Computed values

When amorphous Si95Li5 oxide is calculated with r2SCAN+rVV10 (remark: a learned potential made the glass), the harmonic heat capacity (500 K) is 0.985 J/(g K) and the harmonic heat capacity (600 K) is 1.05 J/(g K).